According to r2SCAN+U, sodium ferrate (No. 227) has a density of 3.21 g cm⁻³ and a formation energy with respect to competing phases of 180 meV atom⁻¹.

According to r2SCAN+rVV10, a neutral Ag vacancy in K4CuAgBi2 (C2/m) has a change in net magnetic moment per vacancy of 1 μB.

At the r2SCAN meta-GGA level, a full-Heusler Co2FeSi(1 1 0) slab (remark: on (110), O next to Fe, H to Co and Fe) shows a kinetic barrier to dissociative adsorption of H2O gas with the r2SCAN meta-GGA of 0.16 eV, a DFT-r2SCAN reaction barrier for H2O dissociation from the adsorbed molecular precursor of 0.68 eV and a TS energy for H2O bond scission calculated with the r2SCAN meta-GGA of 0.16 eV.

According to r2SCAN+D4, V6MoSe11S3 (R3) has an E_form of -0.9 eV atom⁻¹.

At the r2SCAN meta-GGA level, orthorhombic NiGe (Pnma) (elements: metals) (remark: another defect is cheaper) shows a lowest E_f (antisite pair) of 2.62 eV.

At the r2SCAN meta-GGA level, Ra3(AsO4)2 (No. 166) shows a static ε_r of 16.

According to G0W0@r2SCAN, GeAs2O7 (No. 2) has a bandgap calculated with G0W0 of 5.95 eV.

At the HSEsol level, La6Zn2O6Te2Se3 (I-4m2) shows an average volume per atom of 21 Å³/atom.